Relaxed structures from a DFT study of MoO2(acac)2 adsorbed on Mo(321) precovered with 5.4 CO per nm²

They can include metastable forms and reference structures, such as a clean host or a free molecule. Learned potentials proposed many of the starting structures, and made any amorphous part.

A slab (C19H14Mo100O15), relaxed in rev-vdW-DF2 with the first 45 atoms held:
148
Lattice="13.6343 0 0 -5.9991 12.2436 0 0 0 30" pbc="T T F"
Mo 0 0 6
Mo 2.363 1.36 6
Mo 4.727 2.721 6
Mo 7.09 4.081 6
Mo 9.453 5.442 6
Mo -1.818 6.802 6
Mo 0.545 8.162 6
Mo 2.909 9.523 6
Mo 5.272 10.883 6
Mo 9.271 0.291 6.841
Mo 11.635 1.652 6.841
Mo 0.364 3.012 6.841
Mo 2.727 4.373 6.841
Mo 5.09 5.733 6.841
Mo 7.453 7.093 6.841
Mo -3.818 8.454 6.841
Mo -1.454 9.814 6.841
Mo 0.909 11.175 6.841
Mo 4.908 0.583 7.683
Mo 7.272 1.943 7.683
Mo 9.635 3.304 7.683
Mo -1.636 4.664 7.683
Mo 0.727 6.025 7.683
Mo 3.09 7.385 7.683
Mo 5.454 8.745 7.683
Mo 7.817 10.106 7.683
Mo -3.454 11.466 7.683
Mo 0.545 0.875 8.525
Mo 2.909 2.235 8.525
Mo 5.272 3.595 8.525
Mo 7.635 4.956 8.525
Mo 9.998 6.316 8.525
Mo -1.272 7.677 8.525
Mo 1.091 9.037 8.525
Mo 3.454 10.397 8.525
Mo 5.817 11.758 8.525
Mo 9.817 1.166 9.366
Mo 12.18 2.526 9.366
Mo 0.909 3.887 9.366
Mo 3.272 5.247 9.366
Mo 5.636 6.608 9.366
Mo 7.999 7.968 9.366
Mo -3.272 9.328 9.366
Mo -0.909 10.689 9.366
Mo 1.454 12.049 9.366
Mo 3.097 0.101 10.182
Mo 5.457 1.449 10.219
Mo 7.823 2.812 10.208
Mo 10.178 4.172 10.211
Mo -1.095 5.533 10.159
Mo 1.274 6.91 10.184
Mo 3.642 8.27 10.233
Mo 6.009 9.627 10.183
Mo -5.259 10.994 10.224
Mo 12.389 0.419 11.021
Mo 5.831 4.481 11.004
Mo -3.082 7.204 11.008
Mo 1.098 1.797 11.106
Mo 3.49 3.15 11.058
Mo 8.202 5.853 11.074
Mo -0.709 8.596 11.072
Mo 1.655 9.938 11.053
Mo 3.996 11.315 11.103
Mo 7.995 0.71 11.908
Mo 10.409 2.054 11.922
Mo -0.903 3.431 11.908
Mo 1.494 4.786 11.899
Mo 3.849 6.173 11.888
Mo 6.219 7.486 11.905
Mo 8.561 8.886 11.901
Mo -2.7 10.19 11.922
Mo -0.331 11.595 11.922
Mo -0.557 6.386 12.602
Mo 3.63 0.949 12.697
Mo 8.371 3.678 12.738
Mo 10.79 5.065 12.734
Mo 4.31 9.156 12.742
Mo 6.56 10.523 12.729
Mo -4.637 11.878 12.739
Mo 6.041 2.357 12.768
Mo 1.845 7.804 12.766
Mo 1.652 2.701 13.532
Mo 4.042 3.958 13.51
Mo 8.771 6.65 13.534
Mo 4.54 12.232 13.484
Mo 6.29 5.335 13.551
Mo -2.579 8.059 13.589
Mo -0.187 9.325 13.598
Mo 12.956 1.275 13.686
Mo 2.183 10.732 13.708
Mo 8.573 1.448 14.295
Mo 1.93 5.68 14.278
Mo 6.749 8.231 14.302
Mo -2.192 10.944 14.309
Mo -0.338 4.25 14.366
C 0.076 7.301 14.374
Mo 5.855 0.26 14.463
C 4.343 2.086 14.454
Mo 10.638 3.021 14.507
C 9.287 4.817 14.451
Mo 4.137 7.068 14.472
C 2.96 9.009 14.516
Mo 8.764 9.758 14.493
C 7.479 11.641 14.474
C -0.983 2.329 15.297
C 6.106 6.233 15.271
C -2.894 8.97 15.272
C 1.815 11.79 15.29
O 0.274 6.449 15.39
O 4.658 1.543 15.595
O 9.55 4.362 15.637
O 7.776 11.156 15.64
O 3.178 8.453 15.659
O 7.489 0.505 16.075
O -1.339 3.242 16.119
O 5.8 7.175 16.079
O -3.179 9.924 16.073
H 2.076 3.929 16.76
H 3.296 5.227 16.895
H 0.049 9.594 17.03
H 3.768 3.529 17.212
H -0.986 8.133 17.199
C 2.961 4.263 17.329
C -0.446 8.921 17.746
H 2.214 9.306 17.861
H 4.562 8.703 18.319
H -1.192 9.487 18.325
C 1.888 8.591 18.615
C 0.542 8.277 18.672
C 2.558 4.514 18.763
O 1.522 5.216 18.936
C 4.29 8.518 19.367
H 4.209 3.363 19.538
O 0.005 7.426 19.494
C 2.865 8.049 19.488
C 3.344 3.969 19.803
H 4.969 7.782 19.815
H 4.406 9.468 19.913
O 2.603 7.199 20.389
O -0.632 5.057 20.753
Mo 0.709 6.105 20.837
C 3.039 4.114 21.153
O 2.058 4.82 21.613
H 4.667 2.837 21.787
C 3.849 3.429 22.211
O 0.496 7.021 22.256
H 3.191 2.777 22.803
H 4.257 4.182 22.902
